Relaxed structures from a DFT study of these cases:
- a 2-atom Mn cluster on bare RuO2(110)
- a single Mn adatom on bare RuO2(110)
- a 3-atom Mn cluster on bare RuO2(110)
- a 4-atom Mn cluster on bare RuO2(110)
- a 5-atom Mn cluster on bare RuO2(110)
- a 6-atom Mn cluster on bare RuO2(110)

They can include metastable forms and reference structures, such as a clean host or a free molecule. Learned potentials proposed many of the starting structures, and made any amorphous part.

A slab (Mn2O72Ru36, net moment 7.5 μB), relaxed in r2SCAN+rVV10 with the first 36 atoms held:
110
Lattice="11.253 0 0 -4.1649 10.4539 0 0 0 27.3" pbc="T T F"
O 0 0 2
O 8.684 1.742 2
O 6.114 3.484 2
O 3.544 5.227 2
O 0.975 6.969 2
O -1.595 8.711 2
O 2.367 0.725 3.229
Ru 4.342 0.871 3.229
Ru 9.968 0.871 3.229
O 6.316 1.017 3.229
O -0.202 2.467 3.229
Ru 1.772 2.613 3.229
Ru 7.399 2.613 3.229
O 3.747 2.759 3.229
O 8.481 4.21 3.229
Ru -0.797 4.356 3.229
Ru 4.829 4.356 3.229
O 1.177 4.502 3.229
O 5.912 5.952 3.229
Ru 2.259 6.098 3.229
Ru 7.886 6.098 3.229
O -1.393 6.244 3.229
O 3.342 7.694 3.229
Ru -0.31 7.84 3.229
Ru 5.316 7.84 3.229
O 7.291 7.986 3.229
O 0.772 9.437 3.229
Ru -2.88 9.582 3.229
Ru 2.747 9.582 3.229
O 4.721 9.728 3.229
O 0 0 4.457
O 8.684 1.742 4.457
O 6.114 3.484 4.457
O 3.544 5.227 4.457
O 0.975 6.969 4.457
O -1.595 8.711 4.457
O 4.345 0.868 5.104
O 1.769 2.615 5.104
O -0.796 4.361 5.103
O 7.891 6.102 5.102
O 5.319 7.846 5.102
O 2.751 9.586 5.103
Ru 5.628 0 6.335
Ru 3.059 1.745 6.328
Ru 0.487 3.485 6.335
Ru -2.079 5.231 6.328
Ru 6.604 6.973 6.33
Ru 4.034 8.716 6.329
Ru -0.002 0.005 6.407
O 1.976 0.147 6.375
O 6.71 1.598 6.391
Ru 8.684 1.748 6.434
O -0.597 1.891 6.386
O 4.142 3.342 6.382
Ru 6.12 3.486 6.407
O 8.096 3.634 6.374
O 1.571 5.083 6.391
Ru 3.544 5.233 6.407
O 5.522 5.378 6.376
O -0.992 6.822 6.388
Ru 0.98 6.971 6.434
O 2.95 7.123 6.375
O 7.686 8.568 6.384
Ru -1.589 8.712 6.407
O 0.383 8.857 6.385
O 5.11 10.315 6.388
O 4.339 0.86 7.559
O 1.763 2.606 7.559
O -0.802 4.362 7.578
O 7.889 6.105 7.573
O 5.322 7.846 7.574
O 2.755 9.58 7.578
O 11.237 0.016 8.325
O 6.165 3.502 8.32
O 3.542 5.28 8.32
O -1.574 8.703 8.325
O 8.687 1.767 8.395
O 0.996 6.982 8.395
Ru 4.396 0.874 9.433
Ru 1.754 2.664 9.433
Ru -0.821 4.396 9.437
Ru 7.904 6.11 9.428
Ru 5.321 7.862 9.428
Ru 2.792 9.575 9.437
O 3.763 2.783 9.456
Ru 4.868 4.413 9.52
Ru -2.902 9.551 9.527
O 2.387 0.755 9.551
O 6.335 0.994 9.593
O -0.202 2.53 9.613
O 1.149 4.511 9.593
O 5.938 5.991 9.61
O 7.284 7.976 9.617
O 0.831 9.46 9.613
Ru 9.995 0.914 9.669
Ru 7.378 2.62 9.683
O 8.465 4.246 9.683
Ru 2.273 6.081 9.683
O -1.401 6.283 9.66
O 3.382 7.693 9.682
Ru -0.28 7.881 9.669
O 4.76 9.735 9.66
O 8.682 1.758 10.771
O 0.99 6.974 10.771
O 0.177 0.127 10.883
O 5.936 3.385 10.888
O 3.518 5.025 10.888
O -1.542 8.923 10.883
Mn 2.096 0.324 11.524
Mn 4.01 3.148 11.556

A slab (Mn2O72Ru36, net moment 3.5 μB), relaxed in RPBE with the first 36 atoms held:
110
Lattice="11.253 0 0 -4.1649 10.4539 0 0 0 27.3" pbc="T T F"
O 0 0 2
O 8.684 1.742 2
O 6.114 3.484 2
O 3.544 5.227 2
O 0.975 6.969 2
O -1.595 8.711 2
O 2.367 0.725 3.229
Ru 4.342 0.871 3.229
Ru 9.968 0.871 3.229
O 6.316 1.017 3.229
O -0.202 2.467 3.229
Ru 1.772 2.613 3.229
Ru 7.399 2.613 3.229
O 3.747 2.759 3.229
O 8.481 4.21 3.229
Ru -0.797 4.356 3.229
Ru 4.829 4.356 3.229
O 1.177 4.502 3.229
O 5.912 5.952 3.229
Ru 2.259 6.098 3.229
Ru 7.886 6.098 3.229
O -1.393 6.244 3.229
O 3.342 7.694 3.229
Ru -0.31 7.84 3.229
Ru 5.316 7.84 3.229
O 7.291 7.986 3.229
O 0.772 9.437 3.229
Ru -2.88 9.582 3.229
Ru 2.747 9.582 3.229
O 4.721 9.728 3.229
O 0 0 4.457
O 8.684 1.742 4.457
O 6.114 3.484 4.457
O 3.544 5.227 4.457
O 0.975 6.969 4.457
O -1.595 8.711 4.457
O 4.346 0.87 5.146
O 1.77 2.617 5.146
O -0.803 4.36 5.148
O 2.753 9.578 5.148
O 7.887 6.098 5.151
O 5.316 7.841 5.151
O 1.97 0.139 6.437
O 6.716 1.6 6.449
Ru 3.057 1.743 6.388
O -0.6 1.885 6.446
O 4.145 3.346 6.44
Ru 0.486 3.487 6.399
O 8.091 3.622 6.441
O 1.571 5.089 6.449
Ru -2.083 5.227 6.397
O 5.516 5.368 6.442
O -0.992 6.825 6.441
Ru 6.602 6.97 6.407
O 2.941 7.114 6.442
O 7.687 8.571 6.441
Ru 4.032 8.711 6.397
O 0.379 8.852 6.446
O 5.113 10.316 6.441
Ru 1.465 10.453 6.399
Ru 11.249 0.003 6.458
Ru 8.685 1.742 6.493
Ru 6.119 3.482 6.459
Ru 3.54 5.231 6.46
Ru 0.974 6.97 6.493
Ru -1.59 8.708 6.457
O 4.347 0.866 7.638
O 1.766 2.616 7.638
O -0.805 4.361 7.671
O 7.881 6.102 7.678
O 5.322 7.837 7.679
O 2.754 9.578 7.671
O 11.215 0.004 8.415
O 6.158 3.482 8.415
O 3.527 5.267 8.416
O -1.577 8.677 8.414
O 8.689 1.742 8.495
O 0.972 6.974 8.495
O 2.363 0.719 9.539
O 3.755 2.771 9.526
Ru 4.375 0.854 9.587
Ru 1.744 2.637 9.588
Ru -0.837 4.386 9.577
Ru 7.895 6.094 9.581
Ru 5.309 7.847 9.581
Ru 2.79 9.557 9.577
O 6.317 0.965 9.739
O -0.197 2.528 9.748
Ru 4.862 4.402 9.659
O 1.129 4.482 9.739
O 7.272 7.958 9.75
Ru -2.909 9.539 9.656
O 0.827 9.464 9.748
Ru 10.013 0.893 9.813
Ru 7.364 2.593 9.803
O 8.448 4.227 9.811
O 5.933 5.983 9.754
Ru 2.253 6.058 9.802
O -1.42 6.27 9.818
O 3.37 7.67 9.81
Ru -0.307 7.89 9.814
O 4.755 9.712 9.817
O 8.69 1.74 10.881
O 0.97 6.974 10.881
O 5.91 3.34 11.04
O 3.486 4.985 11.038
O 0.199 0.143 11.051
O -1.536 8.95 11.052
Mn 2.197 0.478 11.579
Mn 3.914 3.009 11.58

A slab (Mn3O72Ru36, net moment 0.9 μB), relaxed in PBEsol with the first 36 atoms held:
111
Lattice="11.253 0 0 -4.1649 10.4539 0 0 0 27.3" pbc="T T F"
O 0 0 2
O 8.684 1.742 2
O 6.114 3.484 2
O 3.544 5.227 2
O 0.975 6.969 2
O -1.595 8.711 2
O 2.367 0.725 3.229
Ru 4.342 0.871 3.229
Ru 9.968 0.871 3.229
O 6.316 1.017 3.229
O -0.202 2.467 3.229
Ru 1.772 2.613 3.229
Ru 7.399 2.613 3.229
O 3.747 2.759 3.229
O 8.481 4.21 3.229
Ru -0.797 4.356 3.229
Ru 4.829 4.356 3.229
O 1.177 4.502 3.229
O 5.912 5.952 3.229
Ru 2.259 6.098 3.229
Ru 7.886 6.098 3.229
O -1.393 6.244 3.229
O 3.342 7.694 3.229
Ru -0.31 7.84 3.229
Ru 5.316 7.84 3.229
O 7.291 7.986 3.229
O 0.772 9.437 3.229
Ru -2.88 9.582 3.229
Ru 2.747 9.582 3.229
O 4.721 9.728 3.229
O 0 0 4.457
O 8.684 1.742 4.457
O 6.114 3.484 4.457
O 3.544 5.227 4.457
O 0.975 6.969 4.457
O -1.595 8.711 4.457
O 4.343 0.87 5.112
O 1.774 2.612 5.112
O -0.799 4.357 5.112
O 7.885 6.099 5.112
O 5.314 7.841 5.12
O 2.748 9.581 5.12
Ru 3.06 1.74 6.32
Ru 0.488 3.484 6.326
Ru 9.168 5.228 6.32
Ru 6.598 6.971 6.333
Ru 4.031 8.711 6.341
Ru 1.465 10.451 6.333
O 1.976 0.135 6.361
O 6.715 1.604 6.386
Ru 8.68 1.747 6.377
O -0.6 1.88 6.375
O 4.15 3.341 6.361
Ru 6.114 3.484 6.404
O 8.078 3.627 6.363
O 1.575 5.089 6.375
Ru 3.548 5.222 6.376
O 5.513 5.364 6.385
O -1.001 6.834 6.363
Ru 0.969 6.971 6.377
O 2.942 7.104 6.375
O 7.689 8.573 6.385
Ru -1.595 8.711 6.404
O 0.374 8.849 6.386
O 5.122 10.319 6.375
Ru -4.158 10.452 6.376
O 4.34 0.872 7.546
O 1.77 2.615 7.546
O -0.794 4.354 7.547
O 7.888 6.097 7.546
O 5.318 7.838 7.558
O 2.744 9.584 7.56
O 8.664 1.79 8.294
O 3.566 5.178 8.293
O 0.923 6.97 8.294
O -4.112 10.452 8.293
O 6.115 3.485 8.364
O -1.595 8.711 8.364
Ru 4.312 0.891 9.419
Ru 10.031 0.962 9.441
Ru 1.792 2.6 9.42
Ru -0.816 4.368 9.42
Ru 2.199 6.006 9.441
Ru 7.917 6.077 9.418
O 3.344 7.694 9.432
O 4.722 9.727 9.432
Ru 5.345 7.821 9.483
Ru 2.719 9.601 9.487
O 2.348 0.735 9.616
O 6.27 0.993 9.591
O -0.165 2.522 9.566
Ru 7.379 2.583 9.618
O 3.73 2.773 9.615
O 8.498 4.195 9.615
O 1.141 4.446 9.566
Ru 4.85 4.385 9.619
O 5.959 5.975 9.589
O -1.372 6.233 9.614
Ru -0.29 7.87 9.619
O 7.286 7.934 9.59
O 0.778 9.488 9.59
Ru -2.9 9.553 9.619
O 6.114 3.485 10.691
O -1.595 8.711 10.691
O 8.648 1.552 10.809
O 3.583 5.421 10.809
O 1.138 7.073 10.809
O 6.923 10.346 10.809
Mn 3.026 7.233 11.225
Mn 5.032 10.193 11.225
Mn 3.945 8.77 12.628

A slab (Mn3O72Ru36, net moment 0.1 μB), relaxed in PBEsol with the first 36 atoms held:
111
Lattice="11.253 0 0 -4.1649 10.4539 0 0 0 27.3" pbc="T T F"
O 0 0 2
O 8.684 1.742 2
O 6.114 3.484 2
O 3.544 5.227 2
O 0.975 6.969 2
O -1.595 8.711 2
O 2.367 0.725 3.229
Ru 4.342 0.871 3.229
Ru 9.968 0.871 3.229
O 6.316 1.017 3.229
O -0.202 2.467 3.229
Ru 1.772 2.613 3.229
Ru 7.399 2.613 3.229
O 3.747 2.759 3.229
O 8.481 4.21 3.229
Ru -0.797 4.356 3.229
Ru 4.829 4.356 3.229
O 1.177 4.502 3.229
O 5.912 5.952 3.229
Ru 2.259 6.098 3.229
Ru 7.886 6.098 3.229
O -1.393 6.244 3.229
O 3.342 7.694 3.229
Ru -0.31 7.84 3.229
Ru 5.316 7.84 3.229
O 7.291 7.986 3.229
O 0.772 9.437 3.229
Ru -2.88 9.582 3.229
Ru 2.747 9.582 3.229
O 4.721 9.728 3.229
O 0 0 4.457
O 8.684 1.742 4.457
O 6.114 3.484 4.457
O 3.544 5.227 4.457
O 0.975 6.969 4.457
O -1.595 8.711 4.457
O 4.354 0.87 5.106
O 1.772 2.61 5.105
O -0.803 4.361 5.103
O 7.877 6.11 5.109
O 5.321 7.848 5.112
O 2.755 9.587 5.111
Ru 5.636 0.003 6.317
Ru 3.059 1.739 6.306
Ru 0.48 3.489 6.303
Ru 9.167 5.228 6.311
Ru 6.601 6.976 6.321
Ru 4.035 8.713 6.327
Ru 0.005 0.002 6.402
O 1.973 0.138 6.375
O 6.717 1.613 6.381
Ru 8.686 1.745 6.396
O -0.602 1.883 6.368
O 4.144 3.349 6.371
Ru 6.113 3.49 6.403
O 8.083 3.623 6.37
O 1.576 5.091 6.368
Ru 3.549 5.229 6.384
O 5.518 5.368 6.357
O -0.99 6.831 6.376
Ru 0.977 6.971 6.391
O 2.946 7.111 6.364
O 7.699 8.577 6.389
Ru -1.586 8.712 6.408
O 0.38 8.853 6.365
O 5.124 10.319 6.384
O 4.355 0.873 7.528
O 1.773 2.612 7.499
O -0.82 4.365 7.505
O 7.877 6.09 7.54
O 2.761 9.586 7.548
O 5.315 7.849 7.553
O 0.03 0.006 8.334
O 8.663 1.757 8.331
O 6.116 3.525 8.344
O 3.615 5.256 8.298
O 0.985 7.01 8.311
O -1.554 8.723 8.356
O 1.253 4.527 9.349
Ru 4.393 0.856 9.398
O -0.152 2.502 9.398
Ru 1.884 2.624 9.42
Ru 7.891 6.164 9.412
Ru 5.347 7.873 9.426
Ru 2.773 9.597 9.421
Ru 9.952 0.855 9.533
O 6.327 1.002 9.536
Ru -0.748 4.417 9.475
Ru 2.346 6.167 9.525
O -1.415 6.261 9.546
O 2.459 0.748 9.56
Ru 7.36 2.62 9.589
O 3.785 2.733 9.584
Ru 4.818 4.4 9.631
O 5.93 6.02 9.623
O 3.389 7.747 9.57
Ru -0.281 7.821 9.619
O 7.301 8.021 9.556
O 0.833 9.438 9.597
Ru -2.821 9.613 9.612
O 4.725 9.727 9.599
O 8.495 4.278 9.729
O 6.09 3.492 10.681
O -1.562 8.712 10.675
O 3.431 5.134 10.77
O 0.158 0.172 10.885
O 8.686 1.798 10.867
O 0.911 6.742 10.857
Mn 0.233 1.993 11.133
Mn 0.9 4.859 11.279
Mn 9.446 3.406 11.389

A slab (Mn3O72Ru36, net moment 8.1 μB), relaxed in PBEsol with the first 36 atoms held:
111
Lattice="11.253 0 0 -4.1649 10.4539 0 0 0 27.3" pbc="T T F"
O 0 0 2
O 8.684 1.742 2
O 6.114 3.484 2
O 3.544 5.227 2
O 0.975 6.969 2
O -1.595 8.711 2
O 2.367 0.725 3.229
Ru 4.342 0.871 3.229
Ru 9.968 0.871 3.229
O 6.316 1.017 3.229
O -0.202 2.467 3.229
Ru 1.772 2.613 3.229
Ru 7.399 2.613 3.229
O 3.747 2.759 3.229
O 8.481 4.21 3.229
Ru -0.797 4.356 3.229
Ru 4.829 4.356 3.229
O 1.177 4.502 3.229
O 5.912 5.952 3.229
Ru 2.259 6.098 3.229
Ru 7.886 6.098 3.229
O -1.393 6.244 3.229
O 3.342 7.694 3.229
Ru -0.31 7.84 3.229
Ru 5.316 7.84 3.229
O 7.291 7.986 3.229
O 0.772 9.437 3.229
Ru -2.88 9.582 3.229
Ru 2.747 9.582 3.229
O 4.721 9.728 3.229
O 0 0 4.457
O 8.684 1.742 4.457
O 6.114 3.484 4.457
O 3.544 5.227 4.457
O 0.975 6.969 4.457
O -1.595 8.711 4.457
O 4.356 0.867 5.108
O 1.776 2.604 5.101
O -0.804 4.354 5.103
O 7.876 6.111 5.104
O 5.317 7.849 5.111
O 2.753 9.588 5.111
Ru 5.636 0.001 6.317
Ru 3.054 1.738 6.311
Ru 0.494 3.474 6.3
Ru 9.162 5.228 6.301
Ru 6.599 6.979 6.316
Ru 4.03 8.712 6.328
Ru 0 0 6.401
O 1.969 0.135 6.378
O 6.714 1.613 6.387
Ru 8.682 1.745 6.406
O -0.6 1.877 6.373
O 4.142 3.347 6.373
Ru 6.11 3.491 6.411
O 8.079 3.624 6.38
O 1.576 5.086 6.365
Ru 3.546 5.225 6.387
O 5.515 5.37 6.364
O -0.993 6.829 6.368
Ru 0.973 6.969 6.382
O 2.944 7.107 6.367
O 7.696 8.578 6.387
Ru -1.587 8.71 6.409
O 0.378 8.852 6.36
O 5.119 10.318 6.389
O 4.346 0.866 7.529
O 1.785 2.599 7.513
O -0.798 4.363 7.483
O 7.879 6.112 7.531
O 5.312 7.85 7.551
O 2.756 9.583 7.556
O 8.662 1.756 8.341
O 3.586 5.234 8.302
O 0.967 7.016 8.295
O -4.146 10.44 8.341
O 6.097 3.521 8.358
O -1.551 8.715 8.353
O 1.186 4.534 9.333
Ru 4.394 0.868 9.399
O -0.181 2.514 9.363
Ru -0.833 4.464 9.403
Ru 7.836 6.151 9.401
Ru 5.325 7.867 9.422
Ru 2.762 9.609 9.429
Ru 9.954 0.849 9.541
Ru 1.826 2.626 9.493
Ru 2.304 6.181 9.508
O 2.447 0.744 9.593
O 6.337 1.022 9.577
O 3.765 2.717 9.581
Ru 7.386 2.667 9.617
O 8.451 4.307 9.558
Ru 4.784 4.363 9.633
O 5.876 6.007 9.613
O -1.446 6.261 9.572
O 3.371 7.748 9.571
Ru -0.269 7.814 9.632
O 7.277 8.016 9.576
O 0.828 9.445 9.617
Ru -2.823 9.586 9.603
O 4.717 9.719 9.621
O 6.086 3.503 10.68
O -1.567 8.69 10.677
O 3.337 5.084 10.824
O 0.916 6.716 10.809
O 0.148 0.148 10.867
O 8.69 1.861 10.947
Mn -1.004 2.747 10.983
Mn 1.394 4.605 11.253
Mn 0.874 1.693 11.552

A slab (Mn3O72Ru36, net moment 1.3 μB), relaxed in PBEsol with the first 36 atoms held:
111
Lattice="11.253 0 0 -4.1649 10.4539 0 0 0 27.3" pbc="T T F"
O 0 0 2
O 8.684 1.742 2
O 6.114 3.484 2
O 3.544 5.227 2
O 0.975 6.969 2
O -1.595 8.711 2
O 2.367 0.725 3.229
Ru 4.342 0.871 3.229
Ru 9.968 0.871 3.229
O 6.316 1.017 3.229
O -0.202 2.467 3.229
Ru 1.772 2.613 3.229
Ru 7.399 2.613 3.229
O 3.747 2.759 3.229
O 8.481 4.21 3.229
Ru -0.797 4.356 3.229
Ru 4.829 4.356 3.229
O 1.177 4.502 3.229
O 5.912 5.952 3.229
Ru 2.259 6.098 3.229
Ru 7.886 6.098 3.229
O -1.393 6.244 3.229
O 3.342 7.694 3.229
Ru -0.31 7.84 3.229
Ru 5.316 7.84 3.229
O 7.291 7.986 3.229
O 0.772 9.437 3.229
Ru -2.88 9.582 3.229
Ru 2.747 9.582 3.229
O 4.721 9.728 3.229
O 0 0 4.457
O 8.684 1.742 4.457
O 6.114 3.484 4.457
O 3.544 5.227 4.457
O 0.975 6.969 4.457
O -1.595 8.711 4.457
O 4.341 0.872 5.11
O 1.773 2.613 5.11
O -0.797 4.356 5.112
O 7.89 6.095 5.109
O 5.315 7.841 5.113
O 2.744 9.584 5.112
Ru 3.058 1.742 6.315
Ru 0.488 3.484 6.326
Ru -2.082 5.226 6.321
Ru 6.602 6.968 6.32
Ru 4.021 8.718 6.326
Ru 1.467 10.45 6.328
O 1.977 0.134 6.364
O 6.718 1.604 6.379
Ru 8.682 1.745 6.387
O -0.598 1.879 6.373
O 4.151 3.341 6.364
Ru 6.115 3.483 6.41
O 8.08 3.625 6.372
O 1.577 5.088 6.373
Ru 3.551 5.221 6.381
O 5.515 5.363 6.375
O -0.998 6.833 6.372
Ru 0.972 6.969 6.387
O 2.942 7.105 6.375
O 7.691 8.572 6.375
Ru -1.594 8.71 6.41
O 0.376 8.847 6.38
O 5.121 10.319 6.375
Ru -4.157 10.45 6.381
O 4.34 0.872 7.538
O 1.771 2.614 7.545
O -0.791 4.352 7.548
O 7.892 6.094 7.543
O 5.315 7.841 7.52
O 2.732 9.593 7.549
O 8.669 1.784 8.305
O 3.576 5.175 8.294
O 0.931 6.966 8.305
O -4.104 10.443 8.294
O 6.111 3.48 8.366
O -1.592 8.716 8.366
Ru 4.317 0.888 9.409
Ru 1.79 2.601 9.418
Ru -0.805 4.361 9.423
Ru 7.928 6.069 9.415
O 3.371 7.673 9.38
Ru 5.366 7.806 9.428
O 4.751 9.708 9.38
Ru 10.037 0.937 9.462
Ru 2.223 6.009 9.462
Ru 2.736 9.59 9.54
O 2.354 0.739 9.616
O 6.268 1 9.601
O -0.165 2.51 9.564
Ru 7.383 2.583 9.618
O 3.729 2.766 9.616
O 8.508 4.191 9.601
Ru 4.844 4.389 9.63
O 1.152 4.451 9.564
O 5.969 5.968 9.575
O -1.365 6.226 9.601
Ru -0.288 7.866 9.618
O 7.296 7.927 9.575
O 0.77 9.488 9.6
Ru -2.905 9.556 9.63
O 6.12 3.494 10.69
O -1.602 8.701 10.69
O 8.654 1.553 10.81
O 3.606 5.464 10.811
O 1.139 7.066 10.81
O 6.891 10.309 10.81
Mn 3.034 7.374 11.216
Mn 4.905 10.133 11.216
Mn 2.809 9.542 12.154

A slab (Mn3O72Ru36, net moment 0.1 μB), relaxed in PBEsol with the first 36 atoms held:
111
Lattice="11.253 0 0 -4.1649 10.4539 0 0 0 27.3" pbc="T T F"
O 0 0 2
O 8.684 1.742 2
O 6.114 3.484 2
O 3.544 5.227 2
O 0.975 6.969 2
O -1.595 8.711 2
O 2.367 0.725 3.229
Ru 4.342 0.871 3.229
Ru 9.968 0.871 3.229
O 6.316 1.017 3.229
O -0.202 2.467 3.229
Ru 1.772 2.613 3.229
Ru 7.399 2.613 3.229
O 3.747 2.759 3.229
O 8.481 4.21 3.229
Ru -0.797 4.356 3.229
Ru 4.829 4.356 3.229
O 1.177 4.502 3.229
O 5.912 5.952 3.229
Ru 2.259 6.098 3.229
Ru 7.886 6.098 3.229
O -1.393 6.244 3.229
O 3.342 7.694 3.229
Ru -0.31 7.84 3.229
Ru 5.316 7.84 3.229
O 7.291 7.986 3.229
O 0.772 9.437 3.229
Ru -2.88 9.582 3.229
Ru 2.747 9.582 3.229
O 4.721 9.728 3.229
O 0 0 4.457
O 8.684 1.742 4.457
O 6.114 3.484 4.457
O 3.544 5.227 4.457
O 0.975 6.969 4.457
O -1.595 8.711 4.457
O 4.332 0.873 5.106
O 1.766 2.612 5.112
O -0.802 4.353 5.114
O 7.894 6.087 5.112
O 5.323 7.837 5.108
O 2.744 9.585 5.106
Ru 5.622 0.004 6.311
Ru 3.052 1.743 6.318
Ru 0.485 3.485 6.329
Ru 9.17 5.222 6.329
Ru 6.608 6.967 6.319
Ru 4.037 8.711 6.311
O 1.973 0.132 6.37
O 6.712 1.602 6.379
Ru 8.686 1.74 6.406
O -0.601 1.876 6.379
O 4.147 3.34 6.364
Ru 6.112 3.481 6.411
O 8.078 3.62 6.391
O 1.574 5.089 6.37
Ru 3.548 5.223 6.383
O 5.513 5.364 6.379
O -0.999 6.828 6.36
Ru 0.971 6.97 6.39
O 2.941 7.105 6.381
O 7.691 8.57 6.362
Ru -1.595 8.709 6.406
O 0.378 8.847 6.373
O 5.124 10.314 6.369
Ru -4.159 10.449 6.37
O 4.321 0.866 7.538
O 5.328 7.825 7.517
O 2.741 9.584 7.506
O 1.761 2.613 7.551
O -0.798 4.343 7.56
O 7.894 6.101 7.556
O 8.642 1.749 8.331
O 3.547 5.168 8.296
O 0.897 6.947 8.312
O -1.587 8.672 8.326
O -4.133 10.449 8.293
O 6.084 3.481 8.358
O 3.291 7.665 9.34
Ru 4.268 0.896 9.413
Ru 1.755 2.608 9.425
Ru -0.837 4.303 9.439
Ru 7.883 6.021 9.436
Ru 2.626 9.588 9.436
O 4.631 9.711 9.369
Ru 10.04 0.835 9.494
Ru 2.189 5.988 9.482
Ru 5.265 7.804 9.462
O 2.321 0.752 9.619
O 6.204 0.987 9.567
O -0.191 2.44 9.601
Ru 7.335 2.558 9.605
O 3.693 2.775 9.618
O 8.473 4.158 9.574
O 1.108 4.448 9.598
Ru 4.808 4.389 9.636
O 5.933 5.956 9.588
O -1.409 6.166 9.63
Ru -0.339 7.827 9.624
O 0.712 9.473 9.59
Ru -2.914 9.623 9.601
O 7.289 7.933 9.667
O 6.093 3.485 10.68
O -1.625 8.705 10.691
O 8.521 1.422 10.826
O 3.589 5.469 10.802
O 1.123 7.092 10.801
Mn 4.475 10.092 11.148
Mn 3.031 7.501 11.194
Mn 6.598 8.883 11.18
O 5.537 9.44 12.44

A slab (Mn3O72Ru36, net moment 6 μB), relaxed in PBEsol with the first 36 atoms held:
111
Lattice="11.253 0 0 -4.1649 10.4539 0 0 0 27.3" pbc="T T F"
O 0 0 2
O 8.684 1.742 2
O 6.114 3.484 2
O 3.544 5.227 2
O 0.975 6.969 2
O -1.595 8.711 2
O 2.367 0.725 3.229
Ru 4.342 0.871 3.229
Ru 9.968 0.871 3.229
O 6.316 1.017 3.229
O -0.202 2.467 3.229
Ru 1.772 2.613 3.229
Ru 7.399 2.613 3.229
O 3.747 2.759 3.229
O 8.481 4.21 3.229
Ru -0.797 4.356 3.229
Ru 4.829 4.356 3.229
O 1.177 4.502 3.229
O 5.912 5.952 3.229
Ru 2.259 6.098 3.229
Ru 7.886 6.098 3.229
O -1.393 6.244 3.229
O 3.342 7.694 3.229
Ru -0.31 7.84 3.229
Ru 5.316 7.84 3.229
O 7.291 7.986 3.229
O 0.772 9.437 3.229
Ru -2.88 9.582 3.229
Ru 2.747 9.582 3.229
O 4.721 9.728 3.229
O 0 0 4.457
O 8.684 1.742 4.457
O 6.114 3.484 4.457
O 3.544 5.227 4.457
O 0.975 6.969 4.457
O -1.595 8.711 4.457
O 4.35 0.879 5.107
O 1.785 2.617 5.102
O -0.799 4.369 5.102
O 7.89 6.108 5.107
O 5.323 7.849 5.107
O 2.752 9.592 5.107
Ru 5.631 0.008 6.316
Ru 3.06 1.746 6.311
Ru 0.492 3.491 6.297
Ru -2.08 5.231 6.311
Ru 6.607 6.976 6.316
Ru 4.038 8.72 6.311
Ru 0.006 0.009 6.405
O 1.975 0.141 6.371
O 6.72 1.616 6.394
Ru 8.691 1.751 6.405
O -0.597 1.885 6.353
O 4.147 3.354 6.384
Ru 6.117 3.494 6.409
O 8.085 3.628 6.371
O 1.581 5.097 6.369
Ru 3.55 5.234 6.388
O 5.518 5.37 6.363
O -0.988 6.836 6.384
Ru 0.979 6.977 6.388
O 2.949 7.115 6.364
O 7.698 8.583 6.394
Ru -1.587 8.717 6.409
O 0.378 8.856 6.363
O 5.127 10.326 6.384
O 4.35 0.865 7.537
O 1.74 2.613 7.504
O -0.786 4.325 7.504
O 7.877 6.103 7.537
O 5.315 7.846 7.53
O 2.753 9.583 7.53
O 0.027 0.039 8.331
O 8.71 1.782 8.331
O 3.593 5.24 8.313
O 0.969 7.019 8.314
O 6.141 3.518 8.353
O -1.574 8.75 8.354
Ru 4.396 0.863 9.404
Ru 1.893 2.568 9.394
Ru -0.884 4.451 9.394
O 1.186 4.514 9.375
Ru 7.858 6.145 9.404
Ru 5.327 7.875 9.4
Ru 2.775 9.605 9.4
O 6.339 1.001 9.536
O 3.801 2.734 9.542
Ru 2.301 6.158 9.492
O -1.436 6.285 9.542
O 7.268 8.002 9.536
O 4.723 9.73 9.529
O 2.437 0.74 9.631
Ru 9.975 0.88 9.643
Ru 7.418 2.625 9.63
O 8.469 4.28 9.631
Ru 4.849 4.368 9.609
O 5.906 6.01 9.587
O 3.38 7.75 9.553
Ru -0.306 7.864 9.609
O 0.828 9.453 9.587
Ru -2.876 9.605 9.63
O -0.16 2.529 9.664
O 0.007 0.013 10.733
O 8.694 1.753 10.732
O 6.114 3.474 10.695
O -1.604 8.708 10.695
O 3.485 5.185 10.89
O 0.958 6.898 10.889
Mn 0.636 3.704 11.045
Mn 1.95 5.641 11.722
Mn 0.924 4.137 13.191
